Simulation summary

[SevenNet-0 (machine-learned potential)] Nb2MnCoSb2 (R3m, No. 160): lowest zone-center optical phonon frequency (negative if imaginary) = 86.82 cm⁻¹
[PBEsol] Fe6GaSb (P-6m2), spins alternating (0001) planes: magnetization M = 0.03 μB/atom
[rVV10] Na2SrGeS4 (I-42m, No. 121): calculated energy gap = 2.46 eV; vs experiment: Na2SrGeS4 (trigonal): band gap 3.8 eV
[PBE0@PBE] SnWO5 (Pmn21), at 9 GPa: calculated minimum direct band gap = 3.563 eV
[LDA] HfV5CN5 (P3m1), -3.6% biaxial strain in the (0001) plane: density of states within about 0.4 eV of the Fermi energy = 0.475 states/eV per atom, strain-induced change in total energy = 45.53 meV per atom, mean biaxial stress (tension positive) = -24.33 GPa
[r2SCAN] MnFeBr4, free-standing 2D crystal, uniaxially strained in-plane by +1%, normal to a shortest lattice vector: magnetization M = 1.50 μB/atom
[PBEsol] Fe2Co3Pt (Cmmm, No. 65): d_max from Pt to its first coordination shell = 2.855 angstrom
[r2SCAN] o-HfO2 (Pca2_1, No. 29): a-axis lattice constant = 5.222 angstrom, unit-cell edge length b = 5.008 angstrom, unit cell dimension c = 5.037 angstrom, D_calc = 10.61 g/cc, mean nearest-neighbor separation = 2.053 angstrom, shortest O–neighbor distance in the first coordination shell = 2.025 angstrom; vs experiment: HfO2 (phase not stated): density 10.2 g/cm³